CoBr2(10-10) slab in P-3m1, no. 164, outermost layer Br, subsurface Co, from the bulk band edges by DFT-HSE06 → IP 7.80 eV